Calculated properties

V3Mn2Fe (space group P-3m1) | r2SCAN | average volume per atom: 13.3 Å³ per atom
ErFe3N4 (erbium iron nitride) (space group Cm, no. 8) | r2SCAN | average volume per atom: 11.8 Å³ per atom
Mg3CrSe4 (magnesium chromium selenide) (space group Pm-3m, no. 221) | r2SCAN | average volume per atom: 20.1 Å³ per atom
Au2O3SSe3 (space group P1, no. 1) | r²SCAN+rVV10 | average volume per atom: 19.9 Å³ per atom
Ba2ThGeO6 (space group Fm-3m) | r2SCAN | average volume per atom: 14.9 Å³ per atom
TiSi2O5 (space group P1) | r²SCAN+U | average volume per atom: 15.5 Å³ per atom
iridium diphosphide (space group P2_1/c, no. 14) | r²SCAN+rVV10 | average volume per atom: 15.2 Å³ per atom
Al2WO6 (space group P42/mnm) | HSE06 | average volume per atom: 9.6 Å³ per atom
SnMoO3 (tin molybdenum oxide) (space group P2_1/c, no. 14) | r²SCAN+rVV10 | average volume per atom: 14.1 Å³ per atom
CuOs2O6 (copper osmium oxide) (space group Immm, no. 71) | r²SCAN+U | average volume per atom: 11.1 Å³ per atom
Ba3Bi2 (space group R-3c) | r²SCAN+rVV10 | average volume per atom: 53.2 Å³ per atom
Gd2MoO5 (gadolinium molybdenum oxide) (space group Cm, no. 8) | r2SCAN | average volume per atom: 13.6 Å³ per atom
Nb6Mn6BeSi3As2 (space group P3) | r2SCAN | average volume per atom: 14.4 Å³ per atom
CrSSe3TiZn (space group Imm2, no. 44) | r²SCAN+rVV10 | average volume per atom: 20.2 Å³ per atom
Sc2SnGe (scandium tin germanide) (space group C2/m, no. 12) | r2SCAN | average volume per atom: 21.4 Å³ per atom
Mg-Nb-Mn-Ir compound Mg2Nb2MnIr3 (space group Pn-3m, no. 224) | r2SCAN | average volume per atom: 15.6 Å³ per atom